Calculations on B2Ir5Y2 in R-3m with r2SCAN meta-GGA yield a DOS(EF) of 0.34 per eV per atom.
Calculations on PPtTe in Pbcn with r²SCAN+rVV10 yield a formation enthalpy of -0.42 eV per atom.
Calculations on AsCsMgO4 in R-3 with r²SCAN shifted to the HSE06 gap yield an ordinary refractive index at 589 nm of 1.67 and a n (E ∥ c, λ = 589 nm) of 1.66.
With r2SCAN meta-GGA, we obtain for CdFePa2O8 in I-4 a calculated bandgap energy of 0.88 eV.